## niobium tungsten molybdenum sulfide (NbWMo2S8) (P-6m2, #187)
optB88-vdW results
remark: doubtful: the cell and its end members may not have kept one structure
mixing enthalpy with respect to P-6m2 WMoS4 and P-6m2 NbMoS4: 4.216 meV/atom